DFT results

crystal  system  functional  remark  result
H-terminated Si$_{0.5}$Ge$_{0.5}$(100)-(2×1) with one H per dimer atom  etch step (*Si)Ge(OH)3 + H2O(g) + H2O(g) → *SiH + Ge(OH)4(g) + H2O(g) (H2O breaking the last Ge-Si back bond, with a second H2O as the proton's relay; once the site has reacted with 2 H2O), reacting Ge initially has nearest neighbors O at 1.78, 1.79 and 1.80 Å and Si at 2.39 Å and loses its bond to the one at 2.39 Å, 1.22 nm² cell  rev-vdW-DF2//r2SCAN+rVV10  not checked against measurements; one random arrangement of the alloy  co-adsorption energy of both molecules before reaction (negative if bound) -1.06 eV
amorphous SiO2 with 2.1 OSiMe3 and 2.1 OH per nm²  etch step (*O)3Si(OSi(CH3)3) + HF(g) + NH3(g) → (*O)3SiF + NH3(g) + Si(CH3)3(OH)(g) (HF replacing OSi(CH3)3, with NH3 as the proton's relay), at the Si that starts bonded to O at 1.59, O at 1.61, O at 1.65 and O at 1.65 Å, whose 1.59 Å bond breaks, 1.45 nm² cell  rev-vdW-DF2//r2SCAN+rVV10  not checked against measurements; one patch of a glass that a learned potential made; one site of one small amorphous model  co-adsorption energy of both molecules before reaction (negative if bound) -1.46 eV; reaction energy (from the separated reactants to the separated products) 0.06 eV; reaction energy (from the separated reactants to the adsorbed products, before desorption) -0.65 eV; desorption energy of both gaseous products 0.71 eV
Ge(100)-(2×1), with one SH and one H on each dimer, and every SH on the same side of the row  etch step (*Ge)2(*GeH)Ge(SH) + HF(g) + HF(g) → (*Ge)2(*GeH)GeF + HF(g) + H2S(g) (HF replacing SH, with a second HF as the proton's relay), at a site where one Ge atom starts bonded to S at 2.26, Ge at 2.45, Ge at 2.46, Ge at 2.50 Å, 1.28 nm² cell  RPBE//r2SCAN+rVV10  not checked against measurements  co-adsorption energy of both molecules before reaction (negative if bound) -0.23 eV
β-Si$_3$N$_4$(0001) slab capped with 6.0 NH$_2$/nm² and 6.0 NH/nm²  etch step (*N)2(*NH)Si(OCH3) + HF(g) + H2O(g) → (*N)2(*NH)SiF + CH3OH(g) + H2O(g) (HF replacing OCH3, with H2O as the proton's relay), 1.50 nm² surface cell  RPBE//r2SCAN+rVV10  not checked against measurements; a proton is already shared or passed in the adsorbed state  co-adsorption energy of both molecules before reaction (negative if bound) -0.82 eV
GaN(0001), with NH2 on three in four of the top Ga atoms and NH3 on the rest  etch step *Ga + *NH2 + HCl(g) + H2O(g) → *Ga-Cl + H2O(g) + NH3(g) (HCl turning NH2 into NH3, with H2O as the proton's relay), 1.05 nm² cell  ωB97M-V//r2SCAN+rVV10  not checked against measurements; the polar slab has an unscreened field  co-adsorption energy of both molecules before reaction (negative if bound) -0.75 eV; reaction energy (from the separated reactants to the separated products) -1.34 eV; reaction energy (from the separated reactants to the adsorbed products, before desorption) -1.82 eV; desorption energy of both gaseous products 0.48 eV